DFT results

Calculations on Ca$_{16}$Hf$_{15}$TeO$_{48}$ (space group P1, #1) with derived from HSE06, and from the study of self-trapping (r2SCAN, with the carrier's self-interaction removed), with any spin-orbit correction yield a calculated separation of the self-trapped hole level from the CBM (any SOC correction included in the gap) of 1.72 eV. With r2SCAN, we obtain for Ir$_{28}$Zn$_{28}$B (space group P3, #143) a D$_{calc}$ of 15.28 g/cm^3, a signed distance to the hull of all other phases (positive above) of 50 meV atom⁻¹, an E$_{coh}$ per atom of 4.51 eV per atom and a total DOS at the Fermi energy of 0.35 per eV per atom. With r2SCAN, against HSE06's band edges, we obtain for substitutional zinc on the gallium site in KNaGa$_{2}$O$_{4}$ (space group Pc, #7) an acceptor level above the VBM of 1.98 eV and a min(E$_{T}$ − E$_{V}$, E$_{C}$ − E$_{T}$) for the deepest defect level of 1.98 eV. Calculations on VRe$_{4}$B$_{3}$ (space group I4/mcm, #140) with r2SCAN yield a volume per atom of 10.9 Å3/atom. With r2SCAN, we obtain for NaLa$_{4}$Rh$_{6}$Ga$_{6}$ (space group Im$\bar{3}$m, #229) a D$_{calc}$ of 7.72 g/cm^3, an E$_{coh}$ per atom of 4.67 eV per atom and a total DOS at the Fermi energy of 0.655 per eV per atom. Calculations on a neutral N vacancy in MgSc4HfN6 (space group C2/m) (N-rich) with r2SCAN yield a formation energy E$_{f}$ of 3.49 eV. Calculations on Cu$_{8}$RuV$_{7}$O$_{32}$ (space group Cmm2, #35) with r2SCAN+U+rVV10 (remark: the magnetic order is undecided) yield a largest atom-resolved magnetic moment of 0.44 μ_B, a saturation magnetic polarisation J$_{s}$ of 0.07 T and a magnetic energy difference ΔE = E$_{other}$ − E$_{FM}$ (lowest-energy other order) of 0.0 meV per magnetic atom. Calculations on a (100) slab of BiIn$_{2}$O$_{3}$ClF$_{2}$ (space group Pbcm, #57) with r2SCAN+rVV10 yield a γ$_{surf}$ of 0.21 J/m².